Simulation summary

compound; case; method; remark; ΔE_rxn (separated reactants → adsorbed products) [eV]; energy of the separated products relative to the separated reactants [eV]; E_des of the gaseous product [eV]
a-SiO2 with an OH site density of 4.1 sites/nm²; reaction O-H* + SiMe3(NHSiMe3) → O-SiMe3* + SiMe3(NH2) (SiMe3(NHSiMe3) = hexamethyldisilazane), A = 1.45 nm² per cell; HSE06-D3(BJ)//r2SCAN+rVV10; "not checked against measurements; one patch of a glass that a learned potential made; the reference surface relaxed to a lower form; the slab has a lower form"; -1.52; -0.78; 0.74